DFT results

chalcopyrite MgN2Si was studied in r²SCAN, where its largest Pockels coefficient equals 0.96 pm/V, its largest n3r equals 7.90 pm/V and its largest n3r over the permittivity along the field equals 0.79 pm/V.
orthorhombic O7Pb2Sb2 [Ima2, #46] was studied in r²SCAN, where its elastic constant (C44) equals 59.5 GPa, its elastic constant (C55) equals 91.3 GPa and its elastic constant (C66) equals 79.8 GPa.
Within r2SCAN+U, orthorhombic Co2FeO4 [Imma, #74] (600 K) is found to have a frequency below which heat is carried (50%) of 75 cm-1 and a frequency below which heat is carried (90%) of 208 cm-1.
orthorhombic BeCrCsSe3 [Cmcm, #63] was studied in r2SCAN+rVV10 (remark: without LO-TO splitting), where its highest zone-center phonon frequency equals 526 cm⁻¹.
cubic GaYb [Pm-3m, #221] was studied in r²SCAN, where its highest phonon frequency equals 148 cm-1, its mean phonon frequency equals 98 cm-1, its Debye temperature of the mean phonon frequency equals 188 K, its widest phonon gap equals 17 cm-1, its zero point energy equals 18.2 meV/atom and its isochoric specific heat at 298 K equals 0.201 J/(g K).
Within r²SCAN, orthorhombic Cu3PS2Se2 [Pmn21, #31] (remark: signs depend on the cell's orientation) is found to have an electrons' part of the Pockels coefficient (r33) of 4.03 pm/V, an electrons' part of the Pockels coefficient (r23) of -1.16 pm/V, an electrons' part of the Pockels coefficient (r13) of -0.49 pm/V, an electrons' part of the Pockels coefficient (r42) of -1.14 pm/V and an electrons' part of the Pockels coefficient (r51) of -0.45 pm/V.
Within HSE06+SOC, holes in Cu2ZrTeSeS [C2/m] is found to have a Seebeck coefficient at 600 K (doping 1e+18 per cm³) of 493 μV/K, a Seebeck coefficient at 600 K (doping 1e+19 per cm³) of 298 μV/K and a Seebeck coefficient at 600 K (doping 1e+20 per cm³) of 113 μV/K.
Within r²SCAN, monoclinic P5Y [P21/m, #11] is found to have an electronic permittivity of 11.4, an ionic permittivity of 2.01, a refractive index of 3.37, a birefringence of 0.200, a reflectance below the gap of 0.294 and an electronic polarisability of 22.7 Å³ per formula unit.
tetragonal Ni4Sb4Zr3 [I-42m, #121] was studied in r²SCAN, where its nearest neighbours (Zr–Ni) equals 2.57 Å and its nearest neighbours (Ni–Sb) equals 2.59 Å.
rhombohedral NaNdSe2 [R-3m, #166] was studied in r2SCAN+rVV10, where its volume equals 27 Å³ per atom.
Within r2SCAN+SOC, holes in rhombohedral C18H6Mg3O12 [R-3, #148] (remark: The holes are so heavy that they may hop rather than move in bands, which the calculation assumes) is found to have a highest power factor over relaxation time (300 K) of 6.3 ×10¹⁰ W/(m K² s), a highest power factor over relaxation time (600 K) of 8.5 ×10¹⁰ W/(m K² s) and a highest power factor over relaxation time (900 K) of 10 ×10¹⁰ W/(m K² s).
Within r2SCAN+SOC, n-type carriers in orthorhombic CaMg3O4 [Pmmm, #47] is found to have a Seebeck coefficient at 300 K (doping 1e+18 per cm³) of -363 μV/K, a Seebeck coefficient at 300 K (doping 1e+19 per cm³) of -177 μV/K and a Seebeck coefficient at 300 K (doping 1e+20 per cm³) of -51 μV/K.